Computed values

PBE+D3(BJ) run on WMoS3Se (space group P3m1, #156), neutral molybdenum monovacancy, 24-atom host supercell finished: mean outward shift of the defect site's first shell of neighbours = -0.053 Å, largest shift of a host atom = 0.097 Å